Calculated properties

DFT (PBEsol) gives GaCo2La2 (R-3m, #166) a formation energy of -0.22 eV per atom. DFT-LDA predicts that MnZn2Al6 (P-62c) has a net magnetic moment of 0.00 μB per atom. MACE-MPA-0 (machine-learned potential) predicts that InIr7 (Fm-3m, #225) has a bulk modulus of 334 GPa. DFT (PBEsol) predicts that Ni4MnY2As3 (P-4m2, #115) has a formation energy of -0.75 eV per atom.